First-principles data

1 µm layer of doped (1 × 10¹⁵/cm³) AlAs by VASP (mBJ) => breakdown voltage 50.6 V, field at which holes ionise 10⁴ times per cm 0.589 MV/cm
cubic (3C) GaN layer with a thickness of 30 µm and a doping density of 2 × 10¹⁵ cm⁻³ by PBE bands corrected to HSE06 with PBE electron-phonon scattering, in energy-diffusion and device equations => breakdown voltage 2730 V
0.5 µm layer of doped (1 × 10¹⁵/cm³) AlIn3AsP3 by VASP (PBE) => breakdown voltage 25.0 V, log10 of the tunnelling current at breakdown -1.50 A/cm², electrons' ionisation threshold 2.74 eV, electrons' drift velocity at breakdown 0.575 10⁷ cm/s
1 µm layer of doped (1 × 10¹⁵/cm³) Ga4AsP3 by VASP (mBJ) => breakdown voltage 51.6 V, electrons' ionisation threshold 3.42 eV, electrons' drift velocity at breakdown 0.615 10⁷ cm/s, field at which holes ionise 10⁴ times per cm 0.495 MV/cm
2H-C drift layer with a thickness of 20 µm and a doping concentration of 2.8×10¹⁶ cm⁻³ by VASP (PBE) => breakdown voltage 1100 V, electrons' drift velocity at breakdown 1.47 10⁷ cm/s
0.5 µm layer of doped (1 × 10¹⁵/cm³) In4AsP3 by VASP (mBJ) => breakdown voltage 24.5 V, log10 of the tunnelling current at breakdown -10 A/cm², electrons' ionisation threshold 3.18 eV, electrons' drift velocity at breakdown 0.503 10⁷ cm/s
20 um 2H-BAs with 3.7E15/cm3 doping by Quantum ESPRESSO (PBE) => breakdown voltage 369 V, peak field at breakdown 0.723 MV/cm, field at which electrons ionise 10⁴ times per cm 1.00 MV/cm, electrons' drift velocity at breakdown 0.919 10⁷ cm/s
10 µm of 3C-AlGa3N4, doped to 7e15 cm⁻³ by VASP (mBJ) => breakdown voltage 2310 V, peak field at breakdown 3.01 MV/cm, log10 of the tunnelling current at breakdown -14.7 A/cm², electrons' drift velocity at breakdown 0.845 10⁷ cm/s, holes' ionisation threshold 4.74 eV
cubic (3C) Al3GaN4 layer with a thickness of 30 µm and a doping density of 2 × 10¹⁵ cm⁻³ by VASP (mBJ) => breakdown voltage 9190 V, log10 of the tunnelling current at breakdown -14.7 A/cm², field at which electrons ionise 10⁴ times per cm 4.13 MV/cm, holes' ionisation threshold 5.46 eV
1.1 µm layer of doped (1 × 10¹⁵/cm³) Al3InAs4 by VASP (PBE) => breakdown voltage 45.4 V, log10 of the tunnelling current at breakdown -11.9 A/cm², field at which holes ionise 10⁴ times per cm 0.480 MV/cm
AlGaN2 (wurtzite, doping 2.9E+16 cm⁻³, layer thickness 10 µm) by Quantum ESPRESSO (PBE) => breakdown voltage 975 V, peak field at breakdown 3.42 MV/cm, log10 of the tunnelling current at breakdown -3.51 A/cm², electrons' drift velocity at breakdown 0.933 10⁷ cm/s
0.96 µm layer of doped (1 × 10¹⁵/cm³) Al3GaSb4 by VASP (mBJ) => breakdown voltage 27.9 V, electrons' ionisation threshold 2.73 eV, electrons' drift velocity at breakdown 0.471 10⁷ cm/s
cubic (3C) AlN layer with a thickness of 20 µm and a doping density of 4 × 10¹⁵ cm⁻³ by VASP (PBE) => breakdown voltage 4040 V, peak field at breakdown 2.88 MV/cm, log10 of the tunnelling current at breakdown -12.8 A/cm², holes' ionisation threshold 3.97 eV
0.5 µm of AlGaAs2, doped to 2e15 cm⁻³ by VASP (mBJ) => breakdown voltage 22.9 V, electrons' ionisation threshold 3.13 eV, electrons' drift velocity at breakdown 0.523 10⁷ cm/s
cubic (3C) BP layer with a thickness of 12 µm and a doping density of 2 × 10¹⁵ cm⁻³ by Quantum ESPRESSO (PBE) => breakdown voltage 459 V, peak field at breakdown 0.614 MV/cm, field at which electrons ionise 10⁴ times per cm 0.762 MV/cm, electrons' drift velocity at breakdown 1.34 10⁷ cm/s